DFT results

We ran r²SCAN+rVV10 on Rb2(N3)Br (P4/mbm) and found that its formation energy is -0.83 eV per atom.

We ran DFT (r2SCAN) on Sc2Mn12Si7 (#174) (remark: the magnetic order is undecided) and found that its largest atomic moment is 3.34 μB, its magnetisation is 0.03 T, its size of the spin polarisation at Fermi level is 10 % and its lead of parallel spins over the best other order is -6 meV per magnetic atom.